First-principles data

hcp Ru (21-31) twin boundary, F segregant, one solute atom per 0.93 nm² by r2SCAN meta-GGA (remark: this method missed its lab check) => solute binding energy at the most stable site relative to a substitutional site in bulk Ru, negative if bound -2.18 eV